First-principles data

Crystal  Case  Theory  Remark  Result
α-cristobalite SiO2(101) (4.9 single silanols/nm²)  ordered monolayer of the silanetriol C12H28O3Si (O-H* + R-Si(OH)3 → O-Si(OH)2R* + H2O, R = dodecyl), coverage 4.9 molecules nm⁻², 2 per surface cell  rev-vdW-DF2  the silanes aren't cross-linked  tail gauche bond count 0 per cell; mean number of adsorbate–substrate bonds 1 per molecule; mean d(Si_mol–O_surf) 1.67 Å
bare W(110)  ordered monolayer of the thiol C8H18S (R-SH → RS* + ½ H2, R = octyl), 4.04 molecules per nm², 2 per cell  rev-vdW-DF2  -  tail gauche bond count 0 per cell; mean number of adsorbate–substrate bonds 3.5 per molecule; mean d(S_mol–W_surf) 2.59 Å
pristine α-Al2O3(0001)  ordered monolayer of the phosphonic acid C6H6F9O3P (R-PO(OH)2 → RPO3H* + H*, R = 1H,1H,2H,2H-perfluorohexyl, H* on a surface anion), coverage 3.41 molecules nm⁻², 2 per surface cell  rev-vdW-DF2  protons moved, so the layer isn't quite the equation's product; includes a rearrangement of the surface  tail gauche bond count 0 per cell; mean number of adsorbate–substrate bonds 2 per molecule; mean d(O_mol–Al_surf) 1.79 Å
clean molybdenum (110) surface  ordered monolayer of the sulfonic acid C18H38O3S (R-SO3H → RSO3* + ½ H2, R = octadecyl), coverage 3.58 molecules nm⁻², 1 per surface cell  rev-vdW-DF2  -  tail gauche bond count 0 per cell; mean number of adsorbate–substrate bonds 3 per molecule; mean d(O_mol–Mo_surf) 2.26 Å
bare monoclinic HfO2(001)  ordered monolayer of the amine C8H19N (R-NH2 → RNH2*, R = octyl), 2.53 molecules per nm², 2 per cell  rev-vdW-DF2  includes a rearrangement of the surface  tail gauche bond count 0 per cell; mean number of adsorbate–substrate bonds 1 per molecule; mean d(N_mol–Hf_surf) 2.31 Å
clean cobalt (0001) surface  ordered monolayer of the phosphonic acid C11H23O3P (R-PO(OH)2 → RPO3H* + ½ H2, R = undec-10-enyl), coverage 4.76 molecules nm⁻², 1 per surface cell  rev-vdW-DF2  -  tail gauche bond count 0 per cell; mean number of adsorbate–substrate bonds 3 per molecule; mean d(O_mol–Co_surf) 2.15 Å
clean copper (100) surface  ordered monolayer of the phosphonic acid C18H39O3P (R-PO(OH)2 → RPO3H* + ½ H2, R = octadecyl), coverage 5.26 molecules nm⁻², 2 per surface cell  rev-vdW-DF2  a proton has passed between the heads, so the equation gives their average form  tail gauche bond count 0 per cell; mean number of adsorbate–substrate bonds 2.5 per molecule; mean d(O_mol–Cu_surf) 2.03 Å
bare m-ZrO2(-111) surface  ordered monolayer of the amine C12H27N (R-NH2 → RNH2*, R = dodecyl), coverage 4.51 molecules nm⁻², 2 per surface cell  rev-vdW-DF2  -  tail gauche bond count 0 per cell; mean number of adsorbate–substrate bonds 1 per molecule; mean d(N_mol–Zr_surf) 2.49 Å
clean iridium (111) surface  ordered monolayer of the thiol C8H18S (R-SH → RS* + ½ H2, R = octyl), coverage 5.24 molecules nm⁻², 1 per surface cell  rev-vdW-DF2  -  tail gauche bond count 0 per cell; mean number of adsorbate–substrate bonds 3 per molecule; mean d(S_mol–Ir_surf) 2.54 Å
bare anatase TiO2(101) slab  ordered monolayer of the thiol C18H38S (R-SH → RS* + H*, R = octadecyl, H* on a surface anion), coverage 2.58 molecules nm⁻², 1 per surface cell  rev-vdW-DF2  protons moved, so the layer isn't quite the equation's product  tail gauche bond count 0 per cell; mean number of adsorbate–substrate bonds 1 per molecule; S–Ti adsorption bond length (S of the molecule, Ti of the surface) 2.73 Å
bare m-WO3(001) surface  ordered monolayer of the sulfonic acid C4H10O3S (R-SO3H → RSO3* + H*, R = butyl, H* on a surface anion), coverage 3.69 molecules nm⁻², 2 per surface cell  rev-vdW-DF2  protons moved, so the layer isn't quite the equation's product  tail gauche bond count 1 per cell; mean number of adsorbate–substrate bonds 1 per molecule; mean d(O_mol–W_surf) 2.19 Å
Si(100)-(2×1), with one H on each dimer atom  ordered monolayer of the alkene C14H25F3 (Si-H* + R-CH=CH2 → Si-CH2CH2R*, R = 12,12,12-trifluorododecyl), 3.38 molecules per nm², 2 per cell  rev-vdW-DF2  -  tail gauche bond count 0 per cell; mean number of adsorbate–substrate bonds 1 per molecule; mean d(C_mol–Si_surf) 1.92 Å
clean TiN(100) surface  ordered monolayer of the carboxylic acid C13H26O2 (R-COOH → RCOO* + ½ H2, R = dodecyl), coverage 3.74 molecules nm⁻², 1 per surface cell  rev-vdW-DF2  -  tail gauche bond count 0 per cell; mean number of adsorbate–substrate bonds 2 per molecule; mean d(O_mol–Ti_surf) 2.08 Å
clean silver (111) surface  ordered monolayer of the carboxylic acid C5H10O2 (R-COOH → RCOO* + ½ H2, R = butyl), coverage 5.56 molecules nm⁻², 2 per surface cell  rev-vdW-DF2  -  tail gauche bond count 0 per cell; mean number of adsorbate–substrate bonds 2.5 per molecule; mean d(O_mol–Ag_surf) 2.32 Å
bare wurtzite ZnO(10-10)  ordered monolayer of the thiol C4H10S (R-SH → RS* + H*, R = butyl, H* on a surface anion), 3.98 molecules per nm², 2 per cell  rev-vdW-DF2  -  tail gauche bond count 0 per cell; mean number of adsorbate–substrate bonds 1.5 per molecule; mean d(S_mol–Zn_surf) 2.35 Å
4H-SiC(0001), with one OH on each top Si atom  ordered monolayer of the silanetriol C8H20O3Si (O-H* + R-Si(OH)3 → O-Si(OH)2R* + H2O, R = octyl), coverage 4.07 molecules nm⁻², 1 per surface cell  rev-vdW-DF2  on the hexagonally stacked one of this polytype's two terraces; the silanes aren't cross-linked  tail gauche bond count 0 per cell; mean number of adsorbate–substrate bonds 1 per molecule; Si–O adsorption bond length (Si of the molecule, O of the surface) 1.65 Å